Relaxed structures from a DFT study of O on P's site at the In core of the 90° Shockley partial in InP (F-43m)

They can include metastable forms and reference structures, such as a clean host or a free molecule. Learned potentials proposed many of the starting structures, and made any amorphous part.

The defect in the dipole's cell (In288OP287, net moment 1 μB), relaxed in r2SCAN:
576
Lattice="20.4103 -20.5032 0.021 22.9027 20.5032 -0.0398 0 0 16.707" pbc="T T T"
P 11.433 -10.644 0.022
P 21.13 -7.254 0.002
P 28.301 -7.268 0.001
In 8.951 -6.364 0.016
In 23.541 -6.399 0
In 30.701 -6.438 0.023
P 30.776 -3.87 0.009
P 37.69 -3.929 -0.001
P 8.859 -3.81 0.015
P 23.677 -3.837 -0.004
In 3.965 -2.975 0.006
In 18.697 -3.041 -0.001
In 1.107 0.433 0.002
In 8.189 0.403 0.035
P 36.877 2.942 -0.007
P 22.071 2.982 -0.012
In 17.382 3.898 -0.007
In 24.486 3.864 -0.014
P 17.444 6.441 0.003
P 24.599 6.42 -0.007
P 31.889 6.369 0.039
In 19.834 7.282 -0.005
In 27.019 7.268 0
In 34.313 7.271 -0.006
P 12.649 9.78 -0.014
P 19.841 9.833 0.003
P 27.053 9.829 -0.006
In 15.041 10.62 0.031
In 22.236 10.696 -0.01
In 29.472 10.688 0.007
P 22.182 13.254 -0.015
P 29.44 13.25 -0.015
In 17.389 14.025 -0.004
In 24.587 14.109 -0.021
In 19.636 17.496 -0.032
P 3.532 -0.437 0.066
In 31.869 3.788 0.113
P 15.004 13.17 0.087
In 14.559 0.579 0.199
In 33.179 -3.089 0.288
P 33.928 -0.617 0.901
In 12.063 0.592 1.454
P 36.001 -0.627 1.743
P 12.816 -3.727 1.885
In 15.4 -3.03 1.865
In 12.671 -6.298 2.025
P 30.048 -0.501 2.005
In 25.381 0.445 1.989
In 40.845 0.454 2.039
P 11.429 3.033 2.009
In 6.757 3.893 2.032
In 13.796 3.924 2.046
In 9.066 7.276 2.03
In 23.224 17.515 2.049
P 22.839 20.062 2.046
P 17.622 -17.5 2.089
In 20.033 -16.637 2.094
P 19.909 -14.081 2.091
P 27.083 -14.062 2.067
In 15.031 -13.249 2.096
In 22.319 -13.236 2.09
P 15.036 -10.666 2.091
P 22.284 -10.679 2.087
P 29.448 -10.684 2.077
In 31.86 -9.909 2.088
In 10.217 -9.758 2.115
In 17.447 -9.762 2.068
In 24.684 -9.821 2.088
P 31.844 -7.369 2.093
P 24.717 -7.265 2.085
P 10.232 -7.172 2.102
P 17.489 -7.173 2.056
In 19.936 -6.393 2.092
In 27.117 -6.424 2.084
P 27.217 -3.865 2.074
P 5.226 -3.812 2.106
P 20.028 -3.836 2.061
In 36.51 -3.141 2.102
In 22.471 -2.962 2.056
In 29.615 -3.043 2.093
In 7.653 -2.915 2.142
P 15.945 -0.519 2.067
P 22.938 -0.428 2.055
In 4.784 0.432 2.131
In 18.295 0.422 2.089
P 4.391 2.979 2.071
P 18.513 2.977 2.078
P 25.708 2.992 2.061
In 35.544 3.729 2.079
In 28.163 3.826 2.072
In 20.904 3.853 2.08
P 35.51 6.328 2.068
P 21.007 6.41 2.085
P 28.244 6.394 2.081
P 13.845 6.46 2.082
In 30.677 7.244 2.131
In 16.246 7.257 2.093
In 23.406 7.282 2.084
P 16.245 9.803 2.115
P 23.436 9.842 2.082
P 30.708 9.825 2.095
In 18.634 10.661 2.093
In 25.847 10.701 2.081
P 18.583 13.214 2.094
P 25.811 13.263 2.072
In 20.969 14.088 2.076
In 28.228 14.131 2.077
P 20.835 16.645 2.058
In 34.223 -6.544 2.222
P 33.034 2.886 2.25
P 7.238 -0.377 2.252
P 34.162 -4.004 2.409
In 32.35 0.416 2.651
P 12.325 -0.42 3.845
In 28.826 0.426 4.037
In 37.082 0.431 3.993
P 13.862 -7.179 4.149
P 16.433 -3.806 4.125
P 23.653 -3.84 4.147
In 11.694 -2.89 4.059
P 26.44 -0.441 4.127
P 39.561 -0.434 4.057
P 14.939 2.92 4.101
P 36.849 2.975 4.149
P 7.879 3.101 4.142
In 39.288 3.848 4.129
In 10.27 3.932 4.109
P 10.258 6.474 4.119
P 24.438 16.653 4.142
In 19.635 17.529 4.134
P 21.226 -17.511 4.18
In 23.629 -16.658 4.184
P 16.274 -14.093 4.177
P 23.505 -14.103 4.179
In 25.901 -13.252 4.173
In 18.69 -13.219 4.17
P 11.42 -10.676 4.195
P 18.661 -10.652 4.155
P 25.852 -10.699 4.175
In 28.25 -9.876 4.17
In 13.832 -9.761 4.173
In 21.085 -9.824 4.173
P 21.132 -7.265 4.17
P 28.246 -7.333 4.174
In 30.659 -6.6 4.188
In 16.314 -6.363 4.186
In 23.537 -6.397 4.168
In 9.033 -6.23 4.193
P 30.635 -4.075 4.166
P 37.7 -3.903 4.205
P 9.092 -3.627 4.188
In 3.941 -2.987 4.185
In 18.894 -2.969 4.178
In 26.067 -2.987 4.153
P 3.537 -0.444 4.175
P 19.361 -0.436 4.228
In 14.741 0.33 4.157
In 1.132 0.44 4.151
In 21.789 0.437 4.176
P 29.356 2.946 4.182
P 22.089 2.988 4.164
In 17.314 3.818 4.158
In 24.506 3.858 4.154
P 17.409 6.379 4.178
P 24.617 6.421 4.164
P 31.879 6.354 4.243
In 19.802 7.246 4.172
In 34.309 7.241 4.164
In 12.658 7.274 4.17
In 27.036 7.284 4.166
P 12.642 9.816 4.175
P 19.827 9.803 4.176
P 27.081 9.853 4.164
In 15.049 10.608 4.211
In 22.221 10.678 4.17
In 29.503 10.737 4.174
P 22.173 13.237 4.164
P 29.511 13.319 4.158
In 17.391 14.043 4.189
In 24.575 14.097 4.158
In 31.849 3.774 4.332
P 15.024 13.149 4.265
In 8.365 0.583 4.38
In 32.921 -3.129 4.488
P 32.248 -0.638 5.128
In 10.853 0.579 5.651
P 30.169 -0.635 5.949
P 36.117 -0.501 6.137
In 40.816 0.439 6.147
In 29.572 -3.13 6.236
In 25.358 0.461 6.245
P 11.437 3.028 6.172
In 13.836 3.818 6.209
In 20.892 3.84 6.248
In 28.13 3.856 6.244
P 13.842 6.382 6.233
In 9.068 7.269 6.221
P 25.803 13.246 6.243
In 20.97 14.096 6.249
In 28.218 14.11 6.24
P 20.833 16.656 6.226
In 23.222 17.527 6.228
P 22.847 20.079 6.194
P 17.598 -17.511 6.261
In 20.015 -16.648 6.264
P 19.894 -14.088 6.262
P 27.082 -14.067 6.275
In 15.069 -13.218 6.268
In 22.308 -13.246 6.267
P 15.05 -10.652 6.256
P 22.271 -10.687 6.264
P 29.449 -10.686 6.262
In 31.855 -9.89 6.291
In 10.216 -9.765 6.282
In 17.477 -9.81 6.262
In 24.671 -9.827 6.257
P 17.528 -7.252 6.257
P 24.699 -7.272 6.259
P 31.842 -7.347 6.301
P 10.231 -7.179 6.278
In 27.103 -6.451 6.263
In 19.951 -6.401 6.261
In 12.672 -6.303 6.262
P 27.175 -3.896 6.254
P 5.211 -3.84 6.261
P 20.099 -3.846 6.255
P 12.749 -3.72 6.262
In 36.5 -3.05 6.277
In 22.522 -2.975 6.255
In 7.629 -2.92 6.257
In 15.254 -2.924 6.271
P 6.996 -0.434 6.314
P 22.953 -0.438 6.261
In 4.626 0.426 6.297
In 18.127 0.428 6.304
P 4.382 2.984 6.258
P 18.488 2.974 6.253
P 25.691 3.005 6.253
In 35.635 3.846 6.279
In 6.759 3.885 6.258
P 21.001 6.401 6.258
P 28.233 6.416 6.262
P 35.555 6.406 6.254
In 16.23 7.234 6.268
In 23.404 7.269 6.251
In 30.663 7.269 6.307
P 16.241 9.785 6.296
P 23.434 9.829 6.255
P 30.7 9.842 6.27
In 18.632 10.645 6.265
In 25.845 10.686 6.252
P 18.591 13.198 6.266
In 34.233 -6.535 6.368
P 15.671 -0.392 6.407
P 33.217 2.94 6.431
P 34.184 -3.99 6.486
In 33.838 0.463 6.822
P 10.581 -0.439 8.031
In 29.127 0.434 8.192
In 37.355 0.404 8.171
In 25.892 -13.201 8.346
P 25.867 -10.65 8.349
In 28.273 -9.823 8.345
P 13.893 -7.23 8.328
P 16.479 -3.842 8.346
P 23.688 -3.836 8.349
In 26.095 -2.961 8.342
In 11.28 -2.905 8.259
P 19.367 -0.454 8.343
P 26.641 -0.434 8.26
P 39.742 -0.45 8.28
In 21.769 0.442 8.329
P 36.875 2.938 8.346
P 7.938 2.979 8.323
P 22.074 2.99 8.342
P 29.391 2.976 8.311
P 15.009 3.084 8.334
In 10.302 3.883 8.275
In 17.38 3.893 8.347
In 24.49 3.867 8.34
In 39.289 3.857 8.325
P 10.258 6.431 8.301
P 24.6 6.422 8.347
In 12.666 7.221 8.325
In 19.832 7.281 8.348
In 34.305 7.254 8.347
P 12.651 9.769 8.339
P 27.053 9.83 8.348
In 22.236 10.696 8.344
P 22.183 13.254 8.338
P 29.441 13.251 8.339
In 17.388 14.023 8.349
In 24.587 14.109 8.332
P 24.459 16.666 8.315
In 19.635 17.496 8.322
P 21.213 -17.509 8.358
In 23.614 -16.654 8.361
P 16.277 -14.087 8.362
P 23.506 -14.094 8.357
In 18.698 -13.231 8.361
P 11.415 -10.666 8.376
P 18.67 -10.67 8.358
In 13.841 -9.799 8.352
In 21.087 -9.82 8.356
P 21.134 -7.26 8.356
P 28.296 -7.267 8.354
In 8.953 -6.365 8.369
In 16.331 -6.394 8.35
In 23.543 -6.397 8.353
In 30.698 -6.438 8.376
P 30.769 -3.869 8.362
P 37.689 -3.931 8.352
P 8.86 -3.811 8.368
In 3.972 -2.974 8.36
In 18.922 -2.986 8.35
P 3.532 -0.437 8.419
In 1.106 0.436 8.356
In 8.189 0.403 8.388
P 17.443 6.437 8.357
P 31.882 6.361 8.392
In 27.02 7.268 8.353
P 19.841 9.832 8.356
In 15.041 10.617 8.384
In 29.472 10.688 8.361
P 15.004 13.167 8.441
In 31.866 3.782 8.466
In 33.173 -3.09 8.641
In 14.555 0.57 8.55
P 33.926 -0.618 9.255
In 12.067 0.582 9.822
P 36 -0.628 10.098
P 12.761 -3.724 10.288
In 25.388 0.446 10.344
P 17.622 -17.5 10.444
P 27.082 -14.061 10.418
In 22.316 -13.236 10.445
P 15.034 -10.683 10.447
P 22.279 -10.678 10.444
P 29.447 -10.685 10.428
In 31.86 -9.912 10.438
In 24.68 -9.819 10.443
P 31.843 -7.371 10.444
P 24.713 -7.262 10.443
In 19.941 -6.402 10.446
In 27.115 -6.423 10.439
In 12.673 -6.301 10.385
P 27.211 -3.863 10.436
P 20.093 -3.842 10.45
In 22.517 -2.966 10.435
In 29.61 -3.043 10.45
In 15.284 -2.94 10.442
P 30.046 -0.502 10.361
P 22.948 -0.427 10.411
In 40.845 0.454 10.393
P 4.391 2.979 10.423
P 11.431 3.025 10.368
P 18.511 2.979 10.436
P 25.71 2.993 10.415
In 35.543 3.723 10.434
In 28.164 3.826 10.426
In 6.757 3.894 10.384
In 13.801 3.906 10.412
In 20.902 3.854 10.436
P 35.506 6.32 10.423
P 13.847 6.446 10.438
P 21.007 6.411 10.439
P 28.244 6.393 10.435
In 9.066 7.275 10.38
In 16.246 7.253 10.447
In 23.406 7.282 10.438
P 23.437 9.842 10.436
P 30.705 9.823 10.449
In 18.634 10.659 10.446
In 25.847 10.702 10.435
P 18.583 13.213 10.447
P 25.812 13.264 10.425
In 20.969 14.088 10.429
In 28.229 14.132 10.43
P 20.836 16.645 10.41
In 23.225 17.516 10.401
P 22.839 20.063 10.399
In 20.031 -16.634 10.451
P 19.905 -14.078 10.454
In 15.028 -13.262 10.452
In 10.214 -9.76 10.469
In 17.461 -9.819 10.451
P 17.515 -7.254 10.453
P 10.232 -7.175 10.457
P 5.232 -3.811 10.461
In 36.508 -3.142 10.455
In 7.663 -2.913 10.501
P 15.92 -0.459 10.478
In 4.785 0.432 10.484
In 18.288 0.423 10.462
In 30.676 7.242 10.485
P 16.245 9.8 10.468
In 34.222 -6.546 10.575
P 7.24 -0.377 10.606
P 33.032 2.883 10.604
P 34.16 -4.006 10.761
In 32.348 0.415 11.005
P 12.333 -0.425 12.22
In 37.083 0.431 12.348
P 39.562 -0.434 12.411
In 28.826 0.426 12.393
P 21.225 -17.511 12.535
In 23.629 -16.658 12.537
P 16.274 -14.093 12.536
P 23.505 -14.103 12.533
In 25.901 -13.252 12.525
In 18.69 -13.218 12.542
P 11.42 -10.676 12.548
P 25.852 -10.699 12.527
In 28.25 -9.876 12.521
In 13.832 -9.76 12.524
In 21.085 -9.824 12.534
P 21.132 -7.265 12.532
P 28.246 -7.333 12.527
P 13.861 -7.178 12.508
In 30.659 -6.6 12.539
In 16.314 -6.362 12.534
In 23.537 -6.397 12.529
In 9.033 -6.231 12.548
P 30.635 -4.075 12.52
P 23.653 -3.839 12.54
In 3.941 -2.986 12.537
In 18.896 -2.969 12.532
In 26.066 -2.986 12.523
In 11.692 -2.89 12.468
P 3.537 -0.443 12.528
P 26.44 -0.441 12.485
In 1.133 0.44 12.505
In 21.793 0.437 12.529
P 14.937 2.922 12.489
P 29.356 2.947 12.537
P 22.09 2.988 12.518
P 36.849 2.976 12.504
P 7.877 3.103 12.495
In 17.313 3.818 12.519
In 39.288 3.849 12.485
In 10.269 3.933 12.464
In 24.506 3.858 12.508
P 17.409 6.379 12.534
P 24.618 6.421 12.518
P 10.258 6.475 12.471
In 19.802 7.246 12.526
In 34.309 7.241 12.518
In 12.658 7.276 12.52
In 27.036 7.284 12.52
P 12.642 9.817 12.526
P 19.827 9.803 12.53
P 27.081 9.853 12.518
In 22.221 10.678 12.524
In 29.503 10.737 12.529
P 22.173 13.237 12.517
P 29.511 13.319 12.512
In 17.391 14.043 12.541
In 24.575 14.097 12.511
P 24.438 16.653 12.495
In 19.635 17.529 12.486
P 18.661 -10.65 12.555
P 37.7 -3.903 12.557
P 16.435 -3.805 12.608
P 9.091 -3.627 12.563
P 19.366 -0.437 12.59
In 14.741 0.334 12.581
P 31.879 6.354 12.597
In 15.05 10.608 12.564
P 15.024 13.149 12.617
In 8.364 0.586 12.734
In 31.849 3.774 12.686
In 32.921 -3.129 12.842
P 32.25 -0.638 13.482
In 10.848 0.583 14.008
P 30.171 -0.635 14.303
P 36.119 -0.5 14.491
In 40.817 0.439 14.501
P 11.434 3.033 14.529
P 22.848 20.078 14.547
P 17.599 -17.511 14.616
In 20.017 -16.65 14.621
P 19.898 -14.09 14.626
P 27.082 -14.067 14.627
In 15.073 -13.206 14.624
In 22.311 -13.246 14.623
P 22.275 -10.687 14.622
P 29.449 -10.684 14.613
P 15.053 -10.636 14.612
In 31.855 -9.887 14.641
In 10.219 -9.762 14.636
In 17.462 -9.75 14.645
In 24.676 -9.829 14.613
P 24.703 -7.275 14.617
P 10.231 -7.177 14.632
In 27.106 -6.452 14.619
In 19.946 -6.392 14.615
In 12.668 -6.299 14.622
P 27.181 -3.898 14.616
P 5.205 -3.841 14.617
P 20.033 -3.84 14.647
In 29.576 -3.13 14.593
In 22.475 -2.971 14.635
In 36.502 -3.049 14.629
In 7.62 -2.921 14.617
P 22.947 -0.44 14.617
In 25.354 0.459 14.601
P 4.382 2.984 14.611
P 18.492 2.973 14.61
P 25.69 3.004 14.608
In 13.827 3.841 14.574
In 20.895 3.84 14.603
In 6.757 3.885 14.611
In 28.129 3.856 14.599
In 35.638 3.853 14.633
P 13.838 6.399 14.591
P 21.002 6.401 14.611
P 28.234 6.417 14.616
P 35.559 6.414 14.609
In 16.23 7.239 14.622
In 9.068 7.271 14.573
In 23.404 7.269 14.605
P 16.241 9.789 14.65
P 23.434 9.829 14.609
P 30.703 9.844 14.624
In 18.633 10.646 14.618
In 25.845 10.686 14.606
P 18.591 13.199 14.619
P 25.802 13.246 14.597
In 20.97 14.096 14.602
In 28.217 14.109 14.594
P 20.832 16.656 14.579
In 23.221 17.527 14.58
P 31.844 -7.345 14.652
P 17.502 -7.169 14.655
In 34.234 -6.534 14.721
P 12.806 -3.723 14.662
P 6.995 -0.433 14.668
In 4.626 0.426 14.651
In 18.142 0.428 14.675
In 30.665 7.27 14.661
P 34.186 -3.989 14.839
In 15.369 -3.011 14.845
P 15.701 -0.447 14.817
P 33.219 2.944 14.785
In 33.84 0.466 15.175
P 10.579 -0.445 16.381
In 29.126 0.436 16.545
In 37.356 0.408 16.524
In 11.282 -2.914 16.61
P 26.639 -0.433 16.614
P 39.743 -0.45 16.634
In 10.295 3.89 16.628
P 21.215 -17.514 16.711
In 23.615 -16.656 16.715
P 16.279 -14.08 16.715
P 23.51 -14.096 16.71
In 18.696 -13.218 16.714
In 25.895 -13.203 16.7
P 18.671 -10.652 16.712
P 25.872 -10.653 16.703
In 13.862 -9.756 16.706
In 21.091 -9.813 16.709
In 28.277 -9.824 16.699
P 13.927 -7.173 16.681
In 16.317 -6.131 16.704
O 16.452 -3.849 16.701
In 26.087 -2.96 16.696
P 19.352 -0.507 16.697
In 21.751 0.429 16.681
P 7.934 2.979 16.677
P 29.393 2.978 16.665
P 15.011 3.092 16.686
In 39.291 3.862 16.678
P 10.255 6.437 16.654
In 12.66 7.235 16.679
P 24.454 16.665 16.668
